First-principles data

Q: What does HSE06 on r²SCAN geometries give for an O atom (neighbours Ga at 1.90 Å (which has 5 O), In at 2.06 Å (4 O), In at 2.18 Å (6 O); 2.57 Å from the defect) at interstitial H (charge -1; as H on metal; nearest metals Zn at 1.7 Å, In at 2.0 Å, Zn at 3.0 Å, In at 3.0 Å and Zn at 3.5 Å) in amorphous indium gallium zinc oxide with an atomic ratio of In:Ga:Zn = 2:1:3 (remark: such values missed their lab check; a learned potential made the glass; usually not the lowest form at this charge)?
A: The ¹⁷O quadrupole coupling constant (C_Q) is 5.08 MHz and the EFG tensor asymmetry is 0.64.

Q: What does HSE06 on r²SCAN geometries give for an O atom (bonded to 3 In and 1 Zn at 2.12 to 2.22 Å) in InGaZnO₄ in a low-density amorphous state at 5.53 g/cm³ (defect-free, melt-quenched sample 3) (remark: such values missed their lab check; a learned potential made the glass)?
A: The ¹⁷O quadrupole coupling constant (C_Q) is -2.10 MHz.

Q: What does HSE06 on r²SCAN geometries give for an O atom (bonded to 2 In, 1 Ga and 1 Zn at 1.84 to 2.43 Å) in amorphous In-Ga-Zn oxide (In:Ga:Zn = 4:2:3) (defect-free, quenched sample 6) (remark: such values missed their lab check; a learned potential made the glass)?
A: The ¹⁷O quadrupole coupling constant (C_Q) is 3.31 MHz.

Task: estimate the LAK on r²SCAN geometries result for an O atom (bonded to 2 In, 1 Ga and 1 Zn; 3.88 Å from the defect) at an O vacancy holding one H (charge +1; as H on metal; the missing O was bonded to 4 In; nearest metals In at 2.0 Å, In at 2.3 Å, In at 2.4 Å, In at 2.4 Å and In at 3.4 Å) in amorphous indium gallium zinc oxide with an atomic ratio of In:Ga:Zn = 3:1:2 (remark: such values missed their lab check; a learned potential made the glass; the structure isn't a minimum in HSE06; includes a lasting rearrangement of the glass).
Answer: ¹⁷O quadrupole coupling constant (C_Q) 3.44 MHz